First-principles data

* monoclinic Ti<sub>4</sub>CO (#10), using the Zr<sub>4</sub>CO cell parameters: DFT (PBEsol) mean distance to the nearest neighbour 2.153 Å, mean distance from the Ti site to its 3 nearest neighbours 2.188 Å
* Sn2Pt2S7Te (Cm), +3.6% shear strain between [001] and [010]: HSE06 hybrid DFT mean distance to the nearest neighbour 2.432 Å, shortest distance from Pt to its first shell of neighbours 2.362 Å, longest distance from Pt to its first shell of neighbours 2.639 Å
* tetragonal B<sub>2</sub>AsN (#115), +1.5% (001) biaxial strain, out-of-plane dimension fixed: HSE06 hybrid DFT mean distance to the nearest neighbour 1.792 Å, shortest distance from B to its first shell of neighbours 1.728 Å, longest distance from B to its first shell of neighbours 1.728 Å
* monoclinic Pb<sub>3</sub>Sn<sub>3</sub>SeS<sub>5</sub> (#8), +1.5% (100) biaxial strain, out-of-plane dimension fixed: HSE06 hybrid DFT mean distance to the nearest neighbour 2.756 Å, shortest distance from Pb to its first shell of neighbours 2.777 Å, longest distance from Pb to its first shell of neighbours 2.797 Å
* rhombohedral Yb<sub>6</sub>NbO<sub>12</sub> (#148), using the Y<sub>6</sub>NbO<sub>12</sub> cell parameters: r2SCAN meta-GGA mean distance to the nearest neighbour 2.123 Å, mean distance from the Yb site to its 7 nearest neighbours 2.332 Å
* 4H-SiC, +1% (10-10) biaxial strain, out-of-plane dimension fixed: r2SCAN meta-GGA mean distance to the nearest neighbour 1.891 Å, shortest distance from C to its first shell of neighbours 1.890 Å, longest distance from C to its first shell of neighbours 1.911 Å
* monoclinic Ti<sub>3</sub>N<sub>4</sub> (#12), using the Hf<sub>3</sub>N<sub>4</sub> cell parameters: r2SCAN meta-GGA mean distance to the nearest neighbour 2.017 Å, mean distance from the Ti site to its 6 nearest neighbours 2.183 Å
* cubic CaCdSi (#216), using the CaMgSi cell parameters: r2SCAN meta-GGA mean distance to the nearest neighbour 2.917 Å, mean distance from the Cd site to its 4 nearest neighbours 2.917 Å
* trigonal YKSe<sub>2</sub> (#164), using the YAgSe<sub>2</sub> cell parameters: DFT (PBEsol) mean distance to the nearest neighbour 2.794 Å, mean distance from the K site to its 6 nearest neighbours 2.943 Å
* rhombohedral Mg<sub>2</sub>Co<sub>3</sub>Ga (#166), +2% (0001) biaxial strain, out-of-plane dimension fixed: r2SCAN meta-GGA mean distance to the nearest neighbour 2.614 Å, shortest distance from Ga to its first shell of neighbours 2.474 Å, longest distance from Ga to its first shell of neighbours 2.474 Å
* tetragonal ordered Mg<sub>0.5</sub>Zn<sub>0.5</sub>O (#123), +3% uniaxial deformation along [110], cell otherwise fixed: r2SCAN meta-GGA mean distance to the nearest neighbour 2.117 Å, shortest distance from O to its first shell of neighbours 2.117 Å, longest distance from O to its first shell of neighbours 2.185 Å
* tetragonal Ca<sub>2</sub>RuN<sub>2</sub> (#139), using the Ba<sub>2</sub>RuN<sub>2</sub> cell parameters: r2SCAN meta-GGA mean distance to the nearest neighbour 2.248 Å, mean distance from the Ca site to its 5 nearest neighbours 2.929 Å
* SrMgAsO4F (No. 15), lattice parameters set to CaMgAsO4F values: r2SCAN meta-GGA mean distance to the nearest neighbour 1.818 Å, mean distance from the Sr site to its 7 nearest neighbours 2.513 Å
* orthorhombic Cs<sub>2</sub>SiP<sub>2</sub> (#72), using the Cs<sub>2</sub>GeP<sub>2</sub> cell parameters: r2SCAN meta-GGA mean distance to the nearest neighbour 2.825 Å, mean distance from the Si site to its 4 nearest neighbours 2.307 Å
* tetragonal Ti<sub>2</sub>ZnGa (#139), using the Ti<sub>2</sub>ZnSn cell parameters: r2SCAN meta-GGA mean distance to the nearest neighbour 2.867 Å, mean distance from the Ga site to its 12 nearest neighbours 2.887 Å
* trigonal SrPbCu<sub>2</sub>P<sub>2</sub> (#164), using the SrPbCu<sub>2</sub>As<sub>2</sub> cell parameters: r2SCAN meta-GGA mean distance to the nearest neighbour 2.681 Å, mean distance from the P site to its 3 nearest neighbours 2.426 Å